Computed values

1. ordered In0.5Ga0.5S (P-6m2), on the lattice of InGaSe2: PBE+D3(BJ) frequency of the lowest Γ-point optical mode (negative values denote imaginary frequencies) 13.84 cm-1
2. ordered Si0.5Sn0.5 (Pmma), -2% uniaxial strain along [010]: GFN1-xTB (tight binding) frequency of the lowest Γ-point optical mode (negative values denote imaginary frequencies) 16.52 cm-1
3. CuPt-ordered GaP0.5As0.5, +3% uniaxial strain along [0001]: PBEsol frequency of the lowest Γ-point optical mode (negative values denote imaginary frequencies) 69.68 cm-1
4. ordered Sn0.5Si0.5O2 (F-43m), on the lattice of TiSiO4: PBEsol frequency of the lowest Γ-point optical mode (negative values denote imaginary frequencies) -213.7 cm-1, mean clamped-ion dielectric constant 2.151